- stishovite (SiO$_{2}$) in P4$_{2}$/mnm, No. 136, (1 1 0) facet, t$_{film}$ = 8.9 Å: PBEsol surface energy 1.4 J/m2; vs measured: SiO2 (amorphous): mean surface energy = 0.27 J/m² (surface enthalpy)
- Pd3Cu in I4/mmm, (100) surface, 3.8 Å film: MACE-MPA-0 (machine-learned potential) surface energy 1.5 J/m2
- GaAl3N4 in P3m1, (11-20) surface, 4.7 Å film: PET-OMat-S (machine-learned potential) surface energy 2.2 J/m2
- TiTaC$_{2}$(10$\bar{1}$0) slab in R$\bar{3}$m, No. 166, t$_{film}$ = 4.5 Å: PBEsol surface energy 4.4 J/m2
- Pb$_{4}$SnSe$_{4}$Te(11$\bar{2}$0) slab in R3m, No. 160, t$_{film}$ = 4.3 Å: MACE-MPA-0 (machine-learned potential) surface energy 0.2 J/m2
- zinc-blende GaP(1 1 0) slab, t$_{film}$ = 11.5 Å: PET-MAD-S 1.6+D3(BJ) (machine-learned potential) surface energy 1.0 J/m2; vs measured: surface energy = 0.94 J/m² ((110) face, fracture energy, fracture experiments)
- Ti$_{2}$CN(1 1 0) slab in P4/mmm, No. 123, t$_{film}$ = 8.5 Å: PBE (remark: doubtful: it includes the strain energy of another functional's geometry) surface energy 1.3 J/m2
- Fe$_{2}$PtPd(1 1 0) slab in Pmmm, No. 47, t$_{film}$ = 4.3 Å: MACE-MPA-0 (machine-learned potential) surface energy 1.6 J/m2